Compound	Symmetry	Case	Method	Computed min. direct gap [eV]
Ge2Si	#44	-	TM	0.988
GaSiO3	#162	-	HSE06	5.446
BaLa2SnO6	#146	+3% uniaxial deformation along [0001]	WC	3.245
Sn5S2Se2Te	R3m	+1.2% biaxial strain in the (10-10) plane	GW (G₀W₀@r2SCAN)	0.250